Computed values

Formula & Symmetry & System & Functional & Remark & Result \\
\hline
tetragonal SrPbHf$_2$O$_6$ & P4/mmm, #123 & - & optB88-vdW & - & theoretical smallest direct gap 3.133 eV \\
tetragonal ordered Zr$_{0.5}$Ti$_{0.5}$O$_2$ & I$\bar{4}$m2, #119 & [110] axis strained uniaxially by +1.2% & rigid-ion Morse (force field) & - & volume 13.0 Å³ per atom \\
gamma''-FeN & - & ε$_{biax}$ = +1% in the (001) plane & DFT-LDA & - & density of states within about 0.2 eV of the Fermi level 0.642 states/eV per atom; mean Fermi velocity 3.708 10⁵ m/s; energy relative to the unstrained cell 1.337 meV/atom; mean in-plane stress, positive in tension 2.434 GPa \\
InScN2 & P3m1 & on the lattice of InAlN2 & DFT-LDA & doubtful & hole mass (harmonic mean over directions) 0.911 m_e \\
tetragonal MnNi$_9$Ga$_2$ & P4/mmm, #123 & - & GGA-PBE & - & volume 11.3 Å³ per atom \\
ZrAs & Fm-3m & - & PW91 & - & density of states within about 0.2 eV of the Fermi level 0.509 states/eV per atom; mean Fermi velocity 7.279 10⁵ m/s; shear modulus (Hill average) 61.20 GPa; Young's modulus (Hill average) 157.4 GPa; elastic constant C11 295.8 GPa; elastic constant C12 36.20 GPa \\
rhombohedral RuCu$_4$Al$_{10}$ & R$\bar{3}$m, #166 & ε$_{biax}$ = +0.8% in the (0001) plane & MACE-MPA-0 (machine-learned potential) & - & volume 16.5 Å³ per atom \\
orthorhombic HfWRu$_2$ & Pmmm, #47 & - & WC & - & volume 15.7 Å³ per atom \\
HgZn7SeTe7 & Pm & -1% uniaxial strain along [001] & PET-OMat-S (machine-learned potential) & - & volume 29.5 Å³ per atom \\
monoclinic ZrO2 & P21/c & -4.5% biaxial strain in the (001) plane & vdW-DF-cx & doubtful & mean electron mass 2.23 electron masses \\
monoclinic Al$_2$B$_4$N$_3$P$_3$ & Cm, #8 & ε$_{biax}$ = -2% in the (001) plane & PBE+D3(BJ) & - & density of states within about 0.4 eV of the Fermi level 0.090 states/eV per atom; energy relative to the unstrained cell 8.160 meV/atom; mean in-plane stress, positive in tension -5.068 GPa \\
monoclinic TaS$_2$ & C2/m, #12 & - & PBE+D3(BJ) & - & density of states within about 0.4 eV of the Fermi level 0.439 states/eV per atom \\